First-principles data

We ran optB88-vdW//r2SCAN+rVV10 on the reaction Si-H* + SiMe3(NMe2) → Si-NMe2* + SiHMe3 (SiMe3(NMe2) = (dimethylamino)trimethylsilane) on (0001) face of 4H-SiC with a single hydrogen atom on every outermost silicon (0.98 nm² surface unit cell) (remark: not checked against measurements; on the hexagonally stacked one of this polytype's two terraces) and found that its reaction energy (from the separated reactants to the adsorbed products) is -0.12 eV, its reaction energy (from the separated reactants to the separated products) is 0.32 eV and its desorption energy of the gaseous product is 0.44 eV.
When the gas-phase dissociation Cu(acac)(CO) → Cu(CO) + acac (acac: acetylacetonato) is calculated with ωB97M-V//ωB97X-D3(BJ) (remark: not checked against measurements), the bond dissociation energy at 0 K is 4.48 eV.
When the Σ3 (11-1)/(-1-15)[1-10] asymmetric tilt grain boundary in fcc Ag is calculated with DFT (r2SCAN) (remark: not checked against measurements; a lower structure may exist; may depend on the cell's size; the boundary is a wide layer), the work of separation to the crystal's plain, relaxed faces is 1.59 J/m².
When interstitial Ca in amorphous SiO2 (charge state q = +2, arithmetic mean over cells) is calculated with PBEsol on r2SCAN geometries (remark: not checked against measurements; a learned potential made the glass), the barrier to migrate 10 Å from its lowest site is 0.98 eV.
We ran transition-state theory on ωB97M-V//r2SCAN+rVV10 on MoO2Cl2 adsorbed on a full inhibitor layer of ethanol (bound by EtOH + OH* → C2H5O* + H2O; 3.4 per nm²), less one molecule per cell, on amorphous WO3 with an OH density of 4.1 nm⁻², as a model of native W oxide (A = 1.46 nm², P = 10 Pa) (remark: not checked against measurements; one patch of a glass that a learned potential made; with estimated vibrations) and found that its log10 of the equilibrium fractional coverage by the intact molecule, ignoring reactions (400 °C) is -8.0.
We ran DFT (r2SCAN) on an In atom (neighbours O at 2.13, 2.14, 2.15, 2.27 and 2.28 Å; H at 1.90 Å; nearest metal Ga at 3.12 Å; 1.9 Å from the defect) at interstitial H (charge -1; as H on metal; nearest metals In at 1.9 Å, Zn at 1.9 Å, Zn at 2.5 Å, In at 3.2 Å and In at 3.3 Å) in amorphous InGaZnO4 (cooled at 3 K/ps) (remark: such values missed their lab check, which had only other elements; a learned potential made the glass; usually not the lowest form at this charge; includes a lasting rearrangement of the glass) and found that its quadrupole coupling C_Q of ¹¹⁵In is 102 MHz and its field-gradient asymmetry η is 0.77.
We ran r2SCAN-D4//PBE0-D3(BJ) on the gas-phase reaction Te(NMe2)2 + H2O → Te(NMe2)(OH) + HNMe2 (remark: not checked against measurements; the barrier from the reactants' complex may be much higher) and found that its activation enthalpy at 298 K (one step, from separated reactants) is 16.5 kJ/mol.
We ran r2SCAN-D4//ωB97X-D3(BJ) on the gas-phase dissociative ionization e⁻ + NHEt → CH2=NH + CH3⁺ + 2 e⁻ (parent molecule: ethylaminyl radical) (remark: not checked against measurements) and found that its thermochemical threshold energy at 0 K is 11.09 eV.
We ran RPBE//r2SCAN+rVV10 on the ligand transfer O* + SO2Cl2 → O-SO2Cl* + Cl*, which hands Cl to a top Hf atom (originally bonded to 5 O) on bare amorphous HfO2 surface (surface unit cell of 1.19 nm²) (remark: not checked against measurements; one patch of a glass that a learned potential made; this method's largest rise lies between other states) and found that its activation barrier (from the adsorbed state) is 0.39 eV, its transition-state energy (relative to the separated reactants) is 0.55 eV, its reverse barrier is 1.93 eV and its overall barrier (largest rise from any state to a later one) is 0.92 eV.
When an H atom in an interstitial site at the Σ5 (310) symmetric tilt grain boundary with tilt axis [001] in fluorite NiSi2 (1 solute atom per 0.92 nm²) is calculated with DFT (r2SCAN) (remark: not checked against measurements; the fracture surfaces are metastable; the cut leaves faces that lie above the crystal's plain ones), the Rice-Wang change in the work of separation per solute atom (negative if embrittling) (solute at its most stable site on either fracture surface) is -0.85 eV, the change in the work of separation per area (solute at its most stable site on either fracture surface) is -0.15 J/m² and the free-surface segregation energy from an interstitial site in bulk NiSi2 (negative if bound) (solute at its most stable site on either fracture surface) is -2.11 eV.
We ran B2GP-PLYP-D3(BJ)//ωB97X-D3(BJ) on the F⁻ + SF4Cl⁺ ion-pair channel of gas-phase SF5Cl under electron impact (remark: not checked against measurements) and found that its thermochemical threshold energy at 0 K is 9.81 eV.
We ran r2SCAN-D4/SMD//B3LYP-D4 on the aqueous SiF3-OSiF3 + OH⁻ reaction (Si–O cleavage, SiO2 cluster model) (with 3 extra explicit water molecules and 1 M etchant, via an associative route) (remark: this method missed its lab check) and found that its Gibbs energy barrier at 25 °C (largest rise from the reactants or any minimum reached first) is 41.9 kJ/mol and its log10 of the Eyring rate per bond in s⁻¹ (25 °C, 1 mol/L of etchant) is 5.5.
We ran RPBE-D3//r2SCAN+rVV10 on MoO2Cl2 adsorbed on a bare anatase TiO2(101) slab (undissociated, 0.86 molecules/nm²) (remark: not checked against measurements; partly dissociated, with a bond stretched by over 18%) and found that its adsorption energy (negative if bound) is -1.43 eV.
When the reaction O2* → 2 O* on Al/Rh-terminated RhAl(110) is calculated with r2SCAN+rVV10//rev-vdW-DF2 (remark: the same calculation in rev-vdW-DF2 missed its lab check; it probably has a faster way to split), the activation barrier from the adsorbed reactant is 0.05 eV and the energy of the transition state relative to the gas-phase reactant is -1.29 eV.
When the reaction Si-N + H2O → Si-OH + H-N of one molecule with one Si-N bond in silicon-rich hydrogenated amorphous silicon nitride (SiN:H) with 13% H (modelled as Si52N56H16) (at one 1.75 Å bond picked as typical, with the attacked Si bonded to 1 H and 3 N, and the leaving N to 3 Si at angles of 108° and 125° to the bond, with the molecule beside it, before it reacts) is calculated with r2SCAN+rVV10 (remark: the glass is a bond-switching model; other bonds change too), the distance from the attacked Si to the leaving N is 1.74 Å, the distance from the attacked Si to the molecule's O is 3.84 Å, the distance from the molecule's O to the transferred H is 1.00 Å and the distance from the leaving N to the transferred H is 3.38 Å.
We ran B2GP-PLYP-D3(BJ)//ωB97X-D3(BJ) on the gas-phase dissociative ionization e⁻ + HfF4(NHMe2) → HfF4 + HNMe2⁺ + 2 e⁻ (remark: not checked against measurements) and found that its thermochemical threshold energy at 0 K is 9.45 eV.